Calculations on hydroxylated anatase-phase TiO2(001), 4.7 terminal OH per nm², after adsorbing 4.7 HCl per nm² (A = 1.28 nm² per surface cell) with r2SCAN+rVV10 (remark: from a provisional projection) yield an initial mean ICOHP of intact O–Ti backbonds, surface O later bonded to 1 added H of -6.20 eV and a final-state average ICOHP of the unbroken back bonds to Ti of surface O atoms having 1 added H neighbors of -3.71 eV.